Calculated properties

[r²SCAN] Si₂CN₄ [Aea2], In dopant on a C site (InC): local magnetic moment on the In atom in charge state +2, within its PAW sphere = -0.01 μB, local magnetic moment on the In atom in charge state -2, within its PAW sphere = 0.26 μB